Calculated properties

Crystal  Symmetry  System  Method  Spin polarisation near the Fermi level [%]  Largest spin moment on one atom [μB]
Rb<sub>2</sub>MoWCl<sub>12</sub>  R-3m  +3% biaxial strain in the (0001) plane  DFT (r2SCAN)  88.69  1.230